First-principles data

Task: estimate the DFT (PBEsol) result for an adatom of silicon on the Si-terminated (101) facet of the C11b phase of WSi2 (without reconstruction, thermodynamically most stable termination) (remark: not checked against measurements; this ideal face wouldn't be stable in equilibrium; may not be converged with the cell's size).
Answer: effective formation energy, measured from the perfectly stoichiometric bulk crystal at 300 °C -0.43 eV